Calculated properties

With r2SCAN meta-GGA, we obtain for an In atom (bonded to 4 O at 2.06 to 2.13 Å) in amorphous InGaZnO4 (cooled at 3 K/ps) (defect-free, quenched sample 1) (remark: such values missed their lab check, which had only other elements; a learned potential made the glass; the sign means little, as η is near 1) a ¹¹⁵In quadrupolar coupling constant C_Q of -191 MHz and an asymmetry parameter η of the electric field gradient tensor of 0.97.